First-principles data

DFT-PBE gives neutral interstitial gallium (Ga$_{\mathrm{i}}$) in AlGa$_{3}$InAs$_{5}$ (space group Cm) (30-atom host supercell, chemical potentials taken from the elemental phases) (remark: doubtful) a formation enthalpy of 2.32 eV.